Q: What does r²SCAN give for CuPO4 (Pnma)?
A: The m*h,b is 0.94 m₀, the effective hole mass parallel to a is 8.6 m₀ and the hole effective mass along the c axis is 30 m₀.

Task: estimate the r2SCAN+rVV10 result for C14H11NO2 (P-1).
Answer: effective hole mass along a direction tilted 18° from the c axis 5.4 m₀ and hole effective mass mh* at 10° from the b* axis 9.2 m₀

Q: What does r²SCAN give for K3CaPu2O9 (P-3m1)?
A: The effective hole mass parallel to the ab plane is 4.7 m₀ and the hole effective mass along the c axis is 46 m₀.

Q: What does r2SCAN+rVV10 give for Bi2Sr6AsN (P21/c)?
A: The effective hole mass along a direction tilted 7° from the c axis is 0.65 m₀, the m*h,b is 0.66 m₀ and the hole effective mass at 7° from the a* axis is 0.95 m₀.

Task: estimate the r2SCAN+U+rVV10 result for VBiTlI6 (P312).
Answer: effective hole mass parallel to the ab plane 10 m₀ and hole effective mass along the c axis 9.5 m₀

Task: estimate the r2SCAN+rVV10 result for C12H14N2 (P21).
Answer: effective hole mass parallel to a 2.6 m₀ and m*h,b 3.4 m₀

Q: What does r2SCAN+rVV10 give for Sr3GeS4 (Pmmm)?
A: The m*h,b is 0.22 m₀, the effective hole mass parallel to a is 2.5 m₀ and the hole effective mass along the c axis is 3.9 m₀.

Q: What does r2SCAN+rVV10 give for Bi2Sr2O2Te3 (C2/m)?
A: The hole effective mass at 5° from the a* axis is 0.20 m₀, the m*h,b is 0.32 m₀ and the effective hole mass along a direction tilted 5° from the c axis is 1.2 m₀.

Q: What does r²SCAN give for TbPmRb2O4 (P2/m)?
A: The hole band mass in a direction inclined at 10° to [100] is 1.9 m₀, the m*h,b is 2.3 m₀ and the m* of holes at 10° from the normal to (001) is 4.0 m₀.

Task: estimate the r2SCAN+rVV10 result for CdSr2SbP (Cmc21).
Answer: effective hole mass parallel to a 0.20 m₀, hole effective mass along the c axis 1.5 m₀ and m*h,b 1.8 m₀

Task: estimate the r²SCAN result for aluminum niobate (AlNbO4) (I41md).
Answer: effective hole mass parallel to the ab plane 1.6 m₀ and hole effective mass along the c axis 2.0 m₀

Task: estimate the r2SCAN+rVV10 result for Ba6Bi2SbP (P21/c).
Answer: m*h,b 2.5 m₀, m* of holes at 14° from the normal to (001) 2.7 m₀ and hole band mass in a direction inclined at 14° to [100] 3.6 m₀